DFT results

## rhombohedral Mg3Rh4Sb (magnesium rhodium antimonide) [R-3m, rhombohedral]
r²SCAN results
Im ε_inter at ħω = 0.5 eV: 25
Im ε_inter at ħω = 0.75 eV: 25
Im ε_inter at ħω = 1 eV: 34
Im ε_inter at ħω = 1.25 eV: 30
Im ε_inter at ħω = 1.5 eV: 25
Im ε_inter at ħω = 2 eV: 18

## orthorhombic intermetallic Ca2Au2Zn [Immm, orthorhombic]
r²SCAN results
Im ε_inter at ħω = 3 eV: 4.2
Im ε_inter at ħω = 5 eV: 5.2